DFT results

vacancy-compensated Sc-doped Hf₀.₅Zr₀.₅O₂ in the antipolar Pbca structure, 18.8% Sc on cation sites, 4.69% V_O on O sites, stress-free, Hf₁₃Zr₁₃Sc₆O₆₁ SQS supercell, one configuration by DFT-LDA (remark: not checked against measurements) => shortest lattice parameter of the pseudocubic cell 5.002 Å, intermediate edge length of the pseudocubic cell 5.033 Å, long-axis lattice parameter of the pseudocubic cell 5.104 Å
rutile SnO2 (space group P42/mnm), N on O's site, charge +3, spin 1, about C1 symmetry, nucleus: Sn with 6 O at 1.98 to 2.31 Å, 2.99 Å from the atom with the most spin by HSE (remark: this charge is never the stable one; the isotropic part lacks core polarization) => ¹¹⁹Sn isotropic hyperfine parameter -67.3 MHz, anisotropic ¹¹⁹Sn hyperfine coupling constant b (A∥ = a + 2b) -8.85 MHz
amorphous InGaZnO4 (cooled at 270 K/ps), O atom (neighbours Zn at 1.85 Å (which has 4 O), Ga at 2.05 Å (6 O), In at 2.07 Å (6 O), Zn at 2.10 Å (6 O); H at 2.22 Å; 2.22 Å from the defect) at interstitial H (charge -1; as H on metal; nearest metals Ga at 1.5 Å, Zn at 2.5 Å, In at 2.6 Å, Zn at 2.9 Å and In at 3.3 Å) by HSE06 on r2SCAN geometries (remark: such values missed their lab check; a learned potential made the glass; usually not the lowest form at this charge) => ¹⁷O quadrupole coupling C_Q (eQV_zz/h) 1.94 MHz, EFG asymmetry parameter η 0.60
hexagonal Pd₂Si (space group #189), ideal stoichiometry by PBEsol + transition-state theory with r2SCAN vibrations (remark: the same calculation in r2SCAN missed its lab check on diffusion in compounds; the crystal distorts easily, so it may depend on the cell; a lower path may exist) => E_a of Pd net-transport diffusivity (not tracer) at 300 °C, ⊥ c 1.07 eV
amorphous InGaZnO_x (In/Ga/Zn molar ratio 1/3/6), O atom (of a hydroxyl; neighbours Ga at 1.89 Å (which has 3 O), Ga at 1.95 Å (4 O); H at 0.988 Å; 0.99 Å from the defect) at an O vacancy holding two H (charge +2; as one H on metal and a hydroxyl; the missing O was bonded to 1 Ga and 3 Zn; nearest metals Ga at 1.7 Å, Zn at 2.0 Å, Zn at 2.1 Å, Zn at 2.4 Å and Ga at 3.3 Å) by HSE06 ΔSCF on r2SCAN geometries (remark: a learned potential made the glass; includes a lasting rearrangement of the glass; without the cell's charged background, about 0.2 eV higher per unit of positive charge) => O 1s chemical shift in binding energy, referenced to the average of all O sites in the defect-free film 1.96 eV
CHFCl⁻(g) → CHCl(g) + F⁻(g) by ωB97M-V//ωB97X-D3(BJ) (remark: not checked against measurements; a ground state's spin is unsure) => ΔE of dissociation at 0 K 2.63 eV
polar orthorhombic (Pca21) Hf₀.₅Zr₀.₅O₂, biaxially strained (-3%) (111) film, single Hf₁₆Zr₁₆O₆₄ SQS, coherent polarization reversal through the tetragonal structure by GGA-PBEsol (remark: not checked against measurements; the tetragonal structure is distorted) => polarization switching barrier 36.1 meV per formula unit, P_s = ΔP/2 along the c axis 60.2 μC/cm²
interstitial Mg in organosilicate glass (SiCOH) with a CH3/Si ratio of 2/3, q = +2, E_F = E_g/2 above the VBM, average of the lowest-energy sites of all cells by r2SCAN+rVV10 on r2SCAN geometries (remark: not checked against measurements; the glass is a bond-switching model) => E_sol (ref. bulk Mg) 0.23 eV, solution energy with a gas-phase Mg atom as reference -1.58 eV
gas-phase ligand-exchange reaction Rh(CH₂CHCH₂)₃ + Si₂H₆ → RhH(CH₂CHCH₂)₂ + CH₂CHCH₂SiH₂SiH₃ by PW6B95-D3(BJ)//ωB97X-D3(BJ) (remark: not checked against measurements) => ΔH of reaction at 298 K 26.5 kJ/mol
amorphous InGaZnO_x (In/Ga/Zn molar ratio 5/1/3), In atom (bonded to 5 O at 2.09 to 2.22 Å), defect-free, melt-quenched sample 3 by HSE06 on r2SCAN geometries (remark: such values missed their lab check, which had only other elements; a learned potential made the glass; the sign means little, as η is near 1) => quadrupole coupling constant C_Q of ¹¹⁵In -161 MHz
Sr₂TiO₄ in the Ruddlesden-Popper structure with lanthanum on strontium sites and scandium on titanium sites (2 La and 2 Sc in 4 formula units), lowest arrangement found, stress-free, space group Pc by r2SCAN+rVV10 (remark: not checked against measurements) => effective co-ordination number of lanthanum 6.8, maximum lanthanum offset with respect to its site in the ideal structure 0.14 Å, ⟨Ti–X⟩ bond length 1.947 Å, minimum bond length around Ti 1.920 Å, effective co-ordination number of titanium 5.8, maximum titanium offset with respect to its site in the ideal structure 0.08 Å
gaseous RuO2H⁺, triplet, rearranged, cation of: hydridodioxoruthenium by ωB97X-D3(BJ) => maximum Hirshfeld spin population on a single O atom 0.41, Hirshfeld atomic spin population of hydrogen 0.01
gas-phase reaction V(OEt)4 → VH(OEt)3 + MeCHO by transition-state theory on ωB97M-V//PBE0-D3(BJ) (remark: not checked against measurements) => common logarithm of the unimolecular rate coefficient in the high-pressure limit (s⁻¹), 200 °C -8.6, common logarithm of the unimolecular rate coefficient in the high-pressure limit (s⁻¹), 300 °C -4.8, common logarithm of the unimolecular rate coefficient in the high-pressure limit (s⁻¹), 400 °C -2.0
reaction Mo((CH3)3CN)2(N(CH3)2)2* → Mo((CH3)3CN)2(CH3NCH2)(N(CH3)2)* + H* on Mo/N-terminated β-Mo2N(001) by harmonic transition-state theory on r2SCAN+rVV10//rev-vdW-DF2 (remark: the same calculation in rev-vdW-DF2 missed its lab check on barriers; the program warned about an electronic state) => lg(k_fwd/s⁻¹) at 200 °C 5.0, lg(k_fwd/s⁻¹) at 300 °C 6.4, lg(k_fwd/s⁻¹) at 400 °C 7.3, log10 of the site-normalized backward rate constant in s⁻¹ at unit coverages, 300 °C 4.3, log10 of the fraction of gas-phase collisions with the surface that lead to reaction at 300 °C 0.0
gaseous NbS, name: niobium monosulfide by PBE0-D3(BJ)//ωB97X-D3(BJ) (remark: the doublet is spin-contaminated, so the true gap may differ much) => relative electronic energy of the doublet state (quartet = 0) 0.55 eV
B-doped wurtzite Al₀.₇₅Sc₀.₂₅N with B on 8.33% of cation sites, (0001) film, biaxial strain ε = -1%, one quasi-random cation arrangement in an Al₃₂Sc₁₂B₄N₄₈ cell by r²SCAN (remark: the same calculation in r2SCAN+rVV10 missed its lab check) => square of the thickness-mode electromechanical coupling factor k_t 11.1 %
β-Si₃N₄(0001) with NH₂ and NH coverages of 6.0 and 6.0 nm⁻², band of the rock of CH3 bonded to N (mixed with the rock of CH3 bonded to C; the higher in wavenumber of 2 such; 3 modes per cell) at the reacting site after the step N-H* + Hf(NEtMe)4 → N-Hf(NEtMe)3* + HNEtMe, lateral cell size 1.5 nm² by r2SCAN+rVV10 (remark: such values missed their lab check in r2SCAN+rVV10; the product may have lower forms) => lowest harmonic frequency in the band 1223 cm⁻¹, harmonic wavenumber of the highest mode in the band 1236 cm⁻¹, harmonic frequency (E ⊥ surface) 1235 cm⁻¹, harmonic vibrational frequency (E ∥ surface) 1230 cm⁻¹
scission of surface-bound Rh(CH₃)F₅ into surface-bound RhF₅ and CH₃ on the Al/Rh termination of RhAl(110) by optB88-vdW//rev-vdW-DF2 (remark: the same calculation in rev-vdW-DF2 missed its lab check; the barrier may be far too high, as the path may not begin at the reactant's lowest pose; only an estimate, as no saddle converged) => barrier height from the adsorbed reactant to the transition state 0.54 eV
freestanding ZrO₂ membrane with (010) faces and 6 cation layers, derived from the monoclinic P21/c polymorph, double-sided NH₃ adsorption, 1 per side per 27 Å² cell by one-shot HSE06 on r2SCAN+rVV10 orbitals and geometries (remark: not checked against measurements; sensitive to the arrangement of H) => ionisation potential shift relative to the clean slab (measured from the bulk valence band maximum, averaged over the two faces) -1.42 eV
bare alpha-Al₂O₃ (0001), N atom (in C6H18N3Zr; bonded to 2 C and Zr) of reacted ZrCp(NMe2)3 (split into C6H18N3Zr (on Al and O) and C5H5 (on Al)), coverage = 0.73/nm2 by PBEsol ΔSCF on r2SCAN+rVV10 geometries (remark: its lab check passed, but had no case like this; other products may be lower) => N 1s XPS binding energy referred to the vacuum level of the surface before adsorption and calibrated to a single measured peak 403.15 eV
amorphous-phase In₂O₃, O atom (bonded to 3 In; 3.86 Å from the defect) at an O vacancy holding one H (charge +1; as H on metal; the missing O was bonded to 3 In; nearest metals In at 2.1 Å, In at 2.3 Å, In at 3.1 Å, In at 3.7 Å and In at 3.9 Å) by LAK on r2SCAN geometries (remark: such values missed their lab check; a learned potential made the glass; includes a lasting rearrangement of the glass) => ¹⁷O quadrupole coupling C_Q (eQV_zz/h) 3.62 MHz
rock-salt phase of AlN containing 12.5 at.% Be (cation basis) with a compensating N-site vacancy fraction of 4.17%, stress-free, Al₄₂Be₆N₄₆ SQS supercell, one configuration by r²SCAN (remark: not checked against measurements) => cell parameter a 4.030 Å
ferroelectric LiO₃Ta, molybdenum substituting for lithium, optimal growth conditions for doping, Mo at 0 eV and Li at -2.26 eV on a chemical-potential scale where the pure elements are 0 by r2SCAN with HSE06 band edges (remark: an unsure finite-size correction; not checked against measurements) => charge-state +5 formation energy (E_F at the VB maximum) -14.83 eV, charge-state +4 formation energy (E_F at the VB maximum) -12.30 eV, defect formation energy E^f for a mid-gap Fermi level -1.42 eV
cubic CdS (space group #216), molybdenum substituting for cadmium, optimal growth conditions for doping, Mo at 0 eV and Cd at -0.12 eV on a chemical-potential scale where the pure elements are 0 by r2SCAN with HSE06 band edges (remark: an unsure finite-size correction; not checked against measurements) => charge-state +4 formation energy (E_F at the VB maximum) -0.42 eV, charge-state +3 formation energy (E_F at the VB maximum) -0.71 eV